DFT results

Crystal  Space group  Method  Remark  Energy of formation [eV per atom]
In2SiS2Se  P-1  r2SCAN-L  doubtful: it includes the strain energy of another functional's geometry  -0.55
BaAgAsTe3  P21/m  vdW-DF-cx  doubtful: it includes the strain energy of another functional's geometry  -0.59
CoAlCl6  C2  HSE06  doubtful: it includes the strain energy of another functional's geometry  -1.22
TbAu2Si2  I4/mmm  PBEsol  -  -0.65
Cs2AgAuCl6  I4/mmm  HSE06  -  -1.16
TaW7  P-4m2  SG4  -  0.07
K2Li4SbAs  Pmm2  AM05  -  -0.53
HfAuIn  P-6m2  MACE-MPA-0 (machine-learned potential)  -  -0.28
Nb4Rh  R-3m  r2SCAN-L  doubtful: it includes the strain energy of another functional's geometry  -0.15
CaBe2P2  P-3m1  HSE06  -  -0.81
SrLiAgO2  P-4m2  PBEsol+D3(BJ)  doubtful: it includes the strain energy of another functional's geometry  -1.66
Ta5Ru7  P-3m1  PET-OMat-S (machine-learned potential)  -  -0.13
Zr4CoNi3Ge4  I-42m  SevenNet-0 (machine-learned potential)  -  -0.74
ZrTi2Pt3Si3  P3m1  SevenNet-0 (machine-learned potential)  -  -0.97
Au3Ga2Al  Pmmn  PBEsol  -  -0.28
Na3Cu3P2Se7S  P1  r2SCAN  -  -0.55
KNaNbOF5  P4/nmm  PBEsol  -  -3.04
ordered In0.5Al0.5Se  P-1  TM  doubtful: it includes the strain energy of another functional's geometry  -0.63
Y2TaBiO8  I-4m2  MACE-MPA-0 (machine-learned potential)  -  -2.66
TiAl4  I4/m  RPA@r2SCAN  doubtful: it includes the strain energy of another functional's geometry  -0.22
LuScTaNbO8  P2  LDA  doubtful: it includes the strain energy of another functional's geometry  -3.52
Mn2TiSe4  Cm  r2SCAN+rVV10  doubtful: it includes the strain energy of another functional's geometry  -1.05
Rh3CoNi12  P4/mmm  r2SCAN  -  0.01
GaAl5P3Sb3  Pmm2  PET-MAD-S 1.6 (machine-learned potential)  -  -0.43
Bi5SbTe4S5  Cm  r2SCAN+D4  doubtful: it includes the strain energy of another functional's geometry  -0.33
Ru2PdNiSiGe3  Cm  GAM  doubtful: it includes the strain energy of another functional's geometry  -0.32
Ta5Cr  Cmmm  HSE06  doubtful: it includes the strain energy of another functional's geometry  0.19
Sc5SnBi4  I4/m  r2SCAN  -  -0.78
Pt2GeSi2  P21/m  HSE06  doubtful: it includes the strain energy of another functional's geometry  -0.51
Cs2GeF2Br2Cl2  Fmmm  PET-MAD-S 1.6 (machine-learned potential)  -  -2.00
Au8Al  I4/mmm  SevenNet-l3i5 (machine-learned potential)  -  -0.12
YScCSe  P63mc  SOGGA  doubtful: it includes the strain energy of another functional's geometry  -1.16